Computed values

## TiSSe (P-3m1), sheet, 3 layers
PBE+D3(BJ) results
cleaving energy: 0.52 J/m2

## tungsten rhenium selenide WReSe₄ (Cm), 2D slab, layer count 2
PBE+D3(BJ) results
cleaving energy: 0.61 J/m2

## Sb₂OTe₂ (C2/m), 2D slab, layer count 2
PBE+D3(BJ) results
cleaving energy: 0.59 J/m2

## 2H-SnS₂, 2D slab, layer count 1
rev-vdW-DF2 results
cleaving energy: 0.29 J/m2

## 1T-HfS₂, 2D slab, layer count 3
PET-OMAD-S+D3(BJ) (machine-learned potential) results
cleaving energy: 0.70 J/m2

## sodium niobium chloride NaNbCl₆ (P2₁/c), 2D slab, layer count 1
MACE-MPA-0+D3(BJ) (machine-learned potential) results
cleaving energy: 0.27 J/m2

## PbSeO3 (P21/m), sheet, 2 layers
rev-vdW-DF2 results
cleaving energy: 0.83 J/m2

## Bi₃SbTe₆ (Pm), 2D slab, layer count 2
MACE-MPA-0+D3(BJ) (machine-learned potential) results
cleaving energy: 0.49 J/m2

## BiTeCl (P6₃mc), 2D slab, layer count 2
PBE+D3 results
cleaving energy: 0.31 J/m2

## alpha-GeSe (Pnma), 2D slab, layer count 1
DFT (LDA) results
cleaving energy: 0.43 J/m2

## tantalum selenide TaSe₂ (P6₃/mmc), 2D slab, layer count 2
PBE+D3(BJ) results
cleaving energy: 0.57 J/m2

## 2H-MoTe₂, 2D slab, layer count 2
r²SCAN+rVV10 results
cleaving energy: 0.38 J/m2

## In₃Se₂S (Cm), 2D slab, layer count 1
r²SCAN+D3(BJ) results
cleaving energy: 0.26 J/m2

## Sn₂HfSSe₅ (Cm), 2D slab, layer count 2
PBE+D3(BJ) results
cleaving energy: 0.37 J/m2

## ordered GaTe₀.₅Se₀.₅ (P6₃mc), 2D slab, layer count 1
PBE+D3(BJ) results
cleaving energy: 0.31 J/m2

## BiSbTe₃ (P2/m), 2D slab, layer count 1
PET-OMat-S+D3(BJ) (machine-learned potential) results
cleaving energy: 0.39 J/m2

## In₆Se₃Te₂S (Cm), 2D slab, layer count 2
revPBE+D3(BJ) results
remark: doubtful: it includes the strain energy of another functional's geometry
cleaving energy: 0.48 J/m2

## SnCuO2 (P4mm), sheet, 2 layers
DFT-r2SCAN results
remark: doubtful: it includes the strain energy of another functional's geometry
cleaving energy: 0.01 J/m2

## SnHfSe₂Te₂ (Pm), 2D slab, layer count 1
PBE+D3(BJ) results
cleaving energy: 0.35 J/m2

## 3R-MoSe₂, 2D slab, layer count 1
PBE+D3(BJ) results
cleaving energy: 0.55 J/m2

## ordered W₀.₅Mo₀.₅STe (Cm), 2D slab, layer count 2
r²SCAN+D3(BJ) results
cleaving energy: 0.63 J/m2

## claudetite (As₂O₃) (P2₁/c), 2D slab, layer count 2
PBE+D3(BJ) results
cleaving energy: 0.31 J/m2

## ThTe₂I₂ (C2/m), 2D slab, layer count 1
PET-OMat-S+D3(BJ) (machine-learned potential) results
cleaving energy: 0.29 J/m2

## 3R-WS2 (R3m), sheet, 2 layers
PET-OMat-S+D3(BJ) (machine-learned potential) results
cleaving energy: 0.56 J/m2

## tantalum molybdenum sulfide TaMoS₄ (C2/m), 2D slab, layer count 2
r²SCAN+D3(BJ) results
cleaving energy: 0.49 J/m2

## yttrium vanadium sulfide YVS₆ (Pm), 2D slab, layer count 1
rev-vdW-DF2 results
cleaving energy: 0.40 J/m2

## ordered W₀.₂₅Mo₀.₇₅S₀.₂₅Se₁.₇₅ (Cm), 2D slab, layer count 1
PET-MAD-S 1.6+D3(BJ) (machine-learned potential) results
cleaving energy: 0.45 J/m2

## 1T-TiSe₂, 2D slab, layer count 3
DFT (LDA) results
cleaving energy: 0.32 J/m2

## Mo2Se3Te (Cm), sheet, 1 layer
DFT (LDA) results
cleaving energy: 0.24 J/m2

## Sn₂AsPCl₂ (Pm), 2D slab, layer count 3
PET-OMat-S+D3(BJ) (machine-learned potential) results
cleaving energy: 0.32 J/m2

## WCSe (Pmn2₁), 2D slab, layer count 2
PBE+D3(BJ) results
cleaving energy: 0.73 J/m2

## GeCrTe₃ (R3̄), 2D slab, layer count 2
rev-vdW-DF2 results
cleaving energy: 0.33 J/m2